First-principles data

Task: estimate the PBE result for a (001)-oriented surface of high-temperature clinoenstatite (magnesium metasilicate) (C2/c, #15) (7.4 Å thick).
Answer: EA 3.26 eV

Q: What does PET-OMat-S (machine-learned potential) give for the neutral Al vacancy (V_Al) (site 1 of 4) in InAl4P3As2 (R3m, #160) (pure-element reservoirs, 40-atom supercell)?
A: The defect formation energy is 3.81 eV.